Simulation summary

formula  space group  system  theory  remark  result
cubic NiSi2  No. 225  Ge-on-Si substitution (GeSi)  DFT (r2SCAN)  -  partial charge on germanium from Bader analysis 0.16 e; local magnetic moment on Ge 0 Bohr magnetons; d_min(Ge-Ni) 2.39 angstrom; d_min(Ge-Si) 2.72 angstrom
hexagonal TiB2  No. 191  Ge-on-B substitution (GeB)  DFT (r2SCAN)  -  partial charge on germanium from Bader analysis -0.78 e; local magnetic moment on Ge 0 Bohr magnetons; defect relaxation volume 11.6 Å3; d_min(Ge-B) 1.94 angstrom; d_min(Ge-Ti) 2.46 angstrom
bare Ge(100), with buckled dimers (p(2×2))  -  surface Ge atom (bonded to 4 Ge, and to Al of the adsorbate; 1.6 Å below the adsorbate-free surface's top heavy atom) beside intact adsorbed AlMe3, coverage 0.78 per nm²  r2SCAN on r2SCAN+rVV10 geometries  at best metastable, as a reacted form is lower  ground-state partial charge on Ge from Bader analysis -0.43 e; q_Bader(Ge) with the core hole (hole charge included) -0.68 e
excess Ge atom in non-crystalline Ti42Si8N50  -  relaxation started from the biggest holes in the network, averaged over sites  DFT (r2SCAN)  a learned potential made the glass  Q_B(Ge), relaxed site -0.47 e; volume enclosed by the zero-flux surfaces around Ge at its equilibrium site 21.3 Å3; on-site magnetic moment of germanium in its relaxed configuration 0 Bohr magnetons; distance from Ge to its nearest neighbor at rest 2.23 angstrom
NbC  Fm-3m  Ge migration by the vacancy mechanism, on Nb's site, paired with a vacancy of Nb  DFT (r2SCAN)  -  Bader charge on Ge at the saddle point 1.17 e; Ge magnetic moment at the saddle point 0 Bohr magnetons; transition-state relaxation volume 5.4 Å3; minimum Ge-C distance at the transition state 1.96 angstrom; minimum Ge-Nb distance at the transition state 2.54 angstrom
trigonal Ta2C  No. 164  Ge-on-C substitution (GeC)  DFT (r2SCAN)  -  partial charge on germanium from Bader analysis -1.23 e; local magnetic moment on Ge 0 Bohr magnetons; defect relaxation volume 13.5 Å3; d_min(Ge-Ta) 2.38 angstrom
an extra Ge atom in amorphous Si2N2O  -  charge 0, mean over cells  DFT (r2SCAN)  a learned potential made the glass  Ge Bader charge, transition-state configuration of migration 0.90 e; total magnetic moment at the transition state of migration 0.0 Bohr magnetons; d_min(Ge–X), X = any atom, migration saddle point 1.94 angstrom; E_strain of the glass (transition state of migration) 4.78 eV
excess Ge atom in non-crystalline La2O3  -  charge +4 e, most stable site in each amorphous cell, cell-averaged  DFT (r2SCAN)  a learned potential made the glass  Bader partial charge of germanium 2.38 e; total magnetic moment 0.0 Bohr magnetons